Within DFT (r2SCAN), HfMn<sub>4</sub>Al<sub>8</sub> in No. 139 is found to have an unscreened intraband plasma energy of 3.48 eV, a minimum unscreened ħω_p over polarizations of 3.08 eV, a lowest plasmon energy ħω_pl of 18.03 eV, a Q<sub>LSP</sub> (−ε′/ε″) at 633 nm of 0.07, a total solar absorptance of an opaque surface of 43 % and a visible light transmittance of a 10 nm film of 29 %. Fe<sub>3</sub>Sn in No. 59 was studied in DFT (r2SCAN), where its unscreened intraband plasma energy equals 5.21 eV, its minimum unscreened ħω_p over polarizations equals 4.92 eV, its lowest plasmon energy ħω_pl equals 16.71 eV, its Q<sub>LSP</sub> (−ε′/ε″) at 633 nm equals 0.17, its total solar absorptance of an opaque surface equals 39 % and its visible light transmittance of a 10 nm film equals 28 %. Within DFT (r2SCAN), L12 Fe3Ga in Pm-3m is found to have an unscreened intraband plasma energy of 3.69 eV, a lowest plasmon energy ħω_pl of 18.24 eV, a Q<sub>LSP</sub> (−ε′/ε″) at 633 nm of 0.64, a total solar absorptance of an opaque surface of 35 %, a visible light transmittance of a 10 nm film of 20 % and a mean interband ε″ (800–2500 nm) of 48. ZrNi4Al2 in P21/m was studied in DFT (r2SCAN), where its unscreened intraband plasma energy equals 3.32 eV, its minimum unscreened ħω_p over polarizations equals 2.53 eV, its lowest plasmon energy ħω_pl equals 16.60 eV, its Q<sub>LSP</sub> (−ε′/ε″) at 633 nm equals 0.04, its total solar absorptance of an opaque surface equals 43 % and its visible light transmittance of a 10 nm film equals 26 %. PtCu4Au in Immm was studied in DFT (r2SCAN), where its unscreened intraband plasma energy equals 6.13 eV, its minimum unscreened ħω_p over polarizations equals 5.81 eV, its lowest plasmon energy ħω_pl equals 13.37 eV, its Q<sub>LSP</sub> (−ε′/ε″) at 633 nm equals 0.41, its total solar absorptance of an opaque surface equals 34 % and its visible light transmittance of a 10 nm film equals 22 %. Mg<sub>2</sub>Pd<sub>6</sub>BP in No. 2 was studied in DFT (r2SCAN), where its unscreened intraband plasma energy equals 3.99 eV, its minimum unscreened ħω_p over polarizations equals 2.98 eV, its Q<sub>LSP</sub> (−ε′/ε″) at 633 nm equals 0.01, its total solar absorptance of an opaque surface equals 45 %, its visible light transmittance of a 10 nm film equals 27 % and its width of the photon-energy range with hyperbolic dispersion equals 0.00 eV. LaMgPd in Pnma was studied in DFT (r2SCAN), where its unscreened intraband plasma energy equals 3.43 eV, its minimum unscreened ħω_p over polarizations equals 2.56 eV, its lowest plasmon energy ħω_pl equals 11.11 eV, its Q<sub>LSP</sub> (−ε′/ε″) at 633 nm equals 0.34, its total solar absorptance of an opaque surface equals 39 % and its visible light transmittance of a 10 nm film equals 33 %. Mg7Sn in P-6m2 was studied in DFT (r2SCAN), where its unscreened intraband plasma energy equals 5.80 eV, its minimum unscreened ħω_p over polarizations equals 5.66 eV, its lowest plasmon energy ħω_pl equals 11.62 eV, its Q<sub>LSP</sub> (−ε′/ε″) at 633 nm equals 1.9, its total solar absorptance of an opaque surface equals 15 % and its visible light transmittance of a 10 nm film equals 18 %. Hf2Ti2N3 in C2/m was studied in DFT (r2SCAN), where its unscreened intraband plasma energy equals 3.76 eV, its minimum unscreened ħω_p over polarizations equals 3.26 eV, its lowest plasmon energy ħω_pl equals 16.24 eV, its total solar absorptance of an opaque surface equals 44 %, its visible light transmittance of a 10 nm film equals 24 % and its width of the photon-energy range with hyperbolic dispersion equals 0.00 eV. Within DFT (r2SCAN), CaSc<sub>6</sub>Se<sub>8</sub> in No. 225 is found to have an unscreened intraband plasma energy of 4.00 eV, a lowest plasmon energy ħω_pl of 1.69 eV, a width of the transparency window above the plasmon of 0.00 eV, a total solar absorptance of an opaque surface of 60 %, a visible light transmittance of a 10 nm film of 88 % and a mean interband ε″ (800–2500 nm) of 3.6. B33 HfNi was studied in DFT (r2SCAN), where its unscreened intraband plasma energy equals 3.88 eV, its minimum unscreened ħω_p over polarizations equals 3.55 eV, its lowest plasmon energy ħω_pl equals 15.93 eV, its Q<sub>LSP</sub> (−ε′/ε″) at 633 nm equals 0.05, its total solar absorptance of an opaque surface equals 41 % and its visible light transmittance of a 10 nm film equals 24 %. Pd<sub>2</sub>AuBi<sub>2</sub> in No. 71 was studied in DFT (r2SCAN), where its unscreened intraband plasma energy equals 4.96 eV, its minimum unscreened ħω_p over polarizations equals 4.06 eV, its lowest plasmon energy ħω_pl equals 12.02 eV, its Q<sub>LSP</sub> (−ε′/ε″) at 633 nm equals 0.30, its total solar absorptance of an opaque surface equals 35 % and its visible light transmittance of a 10 nm film equals 19 %. Within DFT (r2SCAN), MgAgSn in No. 139 is found to have an unscreened intraband plasma energy of 7.88 eV, a minimum unscreened ħω_p over polarizations of 7.14 eV, a lowest plasmon energy ħω_pl of 11.02 eV, a Q<sub>LSP</sub> (−ε′/ε″) at 633 nm of 2.4, a total solar absorptance of an opaque surface of 14 % and a visible light transmittance of a 10 nm film of 30 %. Na<sub>4</sub>P<sub>3</sub> in No. 63 was studied in DFT (r2SCAN), where its unscreened intraband plasma energy equals 1.98 eV, its minimum unscreened ħω_p over polarizations equals 0.40 eV, its lowest plasmon energy ħω_pl equals 1.52 eV, its interband transition threshold equals 1.02 eV, its width of the transparency window above the plasmon equals 1.62 eV and its total solar absorptance of an opaque surface equals 73 %. Within r2SCAN+rVV10, La4Bi2AsSe in P2/m is found to have an unscreened intraband plasma energy of 3.00 eV, a minimum unscreened ħω_p over polarizations of 2.95 eV, a lowest plasmon energy ħω_pl of 0.83 eV, a width of the transparency window above the plasmon of 0.14 eV, a total solar absorptance of an opaque surface of 65 % and a visible light transmittance of a 10 nm film of 44 %. Within DFT (r2SCAN), Ni<sub>2</sub>Cu<sub>8</sub>Au in No. 12 is found to have an unscreened intraband plasma energy of 5.96 eV, a minimum unscreened ħω_p over polarizations of 5.85 eV, a Q<sub>LSP</sub> (−ε′/ε″) at 633 nm of 0.73, a total solar absorptance of an opaque surface of 29 %, a visible light transmittance of a 10 nm film of 28 % and a width of the photon-energy range with hyperbolic dispersion of 0.00 eV. Within DFT (r2SCAN), Nb<sub>2</sub>RuAu in No. 139 is found to have an unscreened intraband plasma energy of 6.19 eV, a minimum unscreened ħω_p over polarizations of 5.70 eV, a lowest plasmon energy ħω_pl of 13.14 eV, a Q<sub>LSP</sub> (−ε′/ε″) at 633 nm of 0.15, a total solar absorptance of an opaque surface of 36 % and a visible light transmittance of a 10 nm film of 13 %. Within DFT (r2SCAN), HoRuB<sub>4</sub> in No. 55 is found to have an unscreened intraband plasma energy of 2.82 eV, a minimum unscreened ħω_p over polarizations of 2.60 eV, a lowest plasmon energy ħω_pl of 21.27 eV, a total solar absorptance of an opaque surface of 54 %, a visible light transmittance of a 10 nm film of 28 % and a width of the photon-energy range with hyperbolic dispersion of 0.00 eV. Within DFT (r2SCAN), MgZnGa2 in Pnma is found to have an unscreened intraband plasma energy of 5.65 eV, a minimum unscreened ħω_p over polarizations of 3.99 eV, a lowest plasmon energy ħω_pl of 13.48 eV, a Q<sub>LSP</sub> (−ε′/ε″) at 633 nm of 0.26, a total solar absorptance of an opaque surface of 26 % and a visible light transmittance of a 10 nm film of 7 %. Ca2LaIr9 in R-3m was studied in DFT (r2SCAN), where its unscreened intraband plasma energy equals 2.82 eV, its minimum unscreened ħω_p over polarizations equals 2.46 eV, its lowest plasmon energy ħω_pl equals 22.69 eV, its Q<sub>LSP</sub> (−ε′/ε″) at 633 nm equals 0.34, its total solar absorptance of an opaque surface equals 32 % and its visible light transmittance of a 10 nm film equals 15 %. W<sub>2</sub>Rh<sub>9</sub>Zn in No. 123 was studied in DFT (r2SCAN), where its unscreened intraband plasma energy equals 4.93 eV, its minimum unscreened ħω_p over polarizations equals 4.05 eV, its total solar absorptance of an opaque surface equals 32 %, its visible light transmittance of a 10 nm film equals 7 %, its width of the photon-energy range with hyperbolic dispersion equals 0.00 eV and its mean interband ε″ (800–2500 nm) equals 57. Within r2SCAN+rVV10, Y<sub>6</sub>BiP<sub>2</sub>Se<sub>3</sub> in No. 12 is found to have an unscreened intraband plasma energy of 3.15 eV, a minimum unscreened ħω_p over polarizations of 2.42 eV, a lowest plasmon energy ħω_pl of 16.50 eV, a total solar absorptance of an opaque surface of 59 %, a visible light transmittance of a 10 nm film of 62 % and a width of the photon-energy range with hyperbolic dispersion of 0.00 eV. Within DFT (r2SCAN), α-VIr is found to have an unscreened intraband plasma energy of 3.30 eV, a minimum unscreened ħω_p over polarizations of 2.73 eV, a lowest plasmon energy ħω_pl of 12.34 eV, a total solar absorptance of an opaque surface of 40 %, a visible light transmittance of a 10 nm film of 9 % and a width of the photon-energy range with hyperbolic dispersion of 0.00 eV. Within DFT (r2SCAN), Ti<sub>10</sub>GaSb<sub>6</sub> in No. 162 is found to have an unscreened intraband plasma energy of 2.08 eV, a minimum unscreened ħω_p over polarizations of 1.68 eV, a lowest plasmon energy ħω_pl of 17.77 eV, a total solar absorptance of an opaque surface of 46 %, a visible light transmittance of a 10 nm film of 30 % and a width of the photon-energy range with hyperbolic dispersion of 0.00 eV.